DFT results

With SevenNet-l3i5 (machine-learned potential), we obtain for SrHOI (C2/m) (remark: without LO-TO splitting) a highest optical phonon frequency at Γ of 3640 cm-1.
Calculations on V₂CrRu₉ (P4/mmm) with MACE-MPA-0 (machine-learned potential) (remark: without LO-TO splitting) yield a highest optical phonon frequency at Γ of 193 cm-1.